According to OFR2, scandium substituting for lanthanum in La2RhCo3As4 (lanthanum rhodium cobalt arsenide) (P-4m2) (with 25% scandium) has a density of states N(E) averaged over approximately E_F ± 0.4 eV of 0.543 states/eV per atom, a spin polarization near the Fermi level of 8.61 %, a net magnetic moment of the simulation cell (spin only) of 1.461 Bohr magnetons and a largest on-site spin moment of 0.803 Bohr magnetons.
According to MVS, neutral antisite germanium on the indium sublattice in GeInN2Zr4 (P-6m2) (32-atom host supercell) has a density of states N(E) averaged over approximately E_F ± 0.4 eV of 0.427 states/eV per atom.